crystal & case & method & remark & energetic span of the reaction path, desorption included (largest rise from any state to a later one) [eV] \\
\hline
hydroxylated monoclinic HfO$_2$(-111) surface with terminal and bridging OH densities of 2.3 and 2.3 nm⁻², respectively & reaction O-H* + Cu(dmap)2 → O-Cu(dmap)* + Hdmap (first ligand exchange; dmap = 1-dimethylamino-2-propoxo), 1.31 nm² simulation cell & HSE06-D3(BJ)//r²SCAN+rVV10 & r2SCAN+rVV10 missed its lab check on barriers; the path ends above the lowest product, and the step's own rise may be far lower & 2.20 \\